Sc5BiSe4 (001) (Immm, No. 71) (thickness t = 9.7 Å) was studied in r²SCAN+SOC, where its work function Φ equals 3.13 eV.
Within PBEsol, UCu2Ge2 (100) (I4/mmm, No. 139) (thickness t = 6.0 Å) is found to have a work function Φ of 4.11 eV.
The (100) surface of HfPd5Cu2 (I4/mmm) (4.0 Å film) was studied in PBEsol, where its work function Φ equals 4.87 eV.
Within PBEsol, the (100) surface of ZrIn2Al (I4/mmm) (8.2 Å film) is found to have a work function Φ of 4.22 eV.
AuPb3 (100) (I-42m, No. 121) (thickness t = 9.0 Å) was studied in HSE06, where its work function Φ equals 3.81 eV.
CaCu2Al (10-10) (P63/mmc, No. 194) (thickness t = 10.9 Å) was studied in r2SCAN, where its work function Φ equals 3.23 eV.
Ca4RhAg3 (10-10) (R-3m, No. 166) (thickness t = 5.8 Å) was studied in HSE06, where its work function Φ equals 2.94 eV.
Ti3Zn2N (001) (P4132, No. 213) (thickness t = 10.1 Å) was studied in LDA, where its work function Φ equals 3.78 eV.
ZrNiSi (11-20) (P63mc, No. 186) (thickness t = 8.0 Å) was studied in HSE12s, where its work function Φ equals 3.99 eV.
The (10-10) surface of Sr2PtSn6 (P-3m1) (11.6 Å film) was studied in r2SCAN, where its work function Φ equals 3.17 eV.
CaYIr2Ga (010) (Imm2, No. 44) (thickness t = 8.6 Å) was studied in BEEF-vdW, where its work function Φ equals 3.67 eV.
FeCu2Al4 (0001) (R-3m, No. 166) (thickness t = 6.6 Å) was studied in r2SCAN, where its work function Φ equals 4.58 eV.